First-principles data

BiNi₂Te₃ (R-3m) by r2SCAN+rVV10 -> ρ × λ (worst axis) 31.8 ×10⁻¹⁶ Ω m²
Sr₅Rh₂Ag (I4/mcm) by r2SCAN -> orbital-resolved DOS at EF for Sr 4d (eV⁻¹ per Sr atom) 0.56, orbital-resolved DOS at EF for Rh 4d (eV⁻¹ per Rh atom) 0.54, orbital-resolved DOS at EF for Ag 4d (eV⁻¹ per Ag atom) 0.018